With r2SCAN meta-GGA, we obtain for calcium titanate (CaTiO₃) (Amm2, No. 38) a theoretical smallest direct gap of 3.300 eV. When CaTiO3 (orthorhombic perovskite, Pnma) is measured, the smallest direct gap is 3.5 eV (Gamma-Gamma, approximate).

With SCAN, we obtain for ordered Sn₀.₅Ge₁.₅SiN₄ (Pm, No. 6) (under biaxial strain of +1.5% in the (001) plane, other dimensions fixed) a theoretical smallest direct gap of 2.767 eV.

With HSE06@PBE, we obtain for ordered W₀.₅Mo₀.₅Te₂ (Pmmn, No. 59) (uniaxial [001] strain of +1.5%, laterally clamped) a theoretical smallest direct gap of 1.304 eV.

Calculations on TiSiC₂ (P3m1, No. 156) (uniaxially strained by -0.8% along [11-20]) with optB88-vdW yield a theoretical smallest direct gap of 0.866 eV.

Calculations on ordered ZrGe₀.₅Si₀.₅O₄ (I-4, No. 82) with PBE+U yield a theoretical smallest direct gap of 4.014 eV.

Calculations on ordered CdS₀.₅Se₀.₅ (Cm, No. 8) with HSE06@PBE yield a theoretical smallest direct gap of 1.689 eV.

With GLLB-SC, we obtain for ordered In₀.₇₅Al₀.₂₅P₀.₇₅As₀.₂₅ (P3m1, No. 156) (uniaxial [0001] strain of +1.5%, laterally clamped) a theoretical smallest direct gap of 1.137 eV.

With PBE0, we obtain for GaYN₂ (P3m1, No. 156) a theoretical smallest direct gap of 2.724 eV.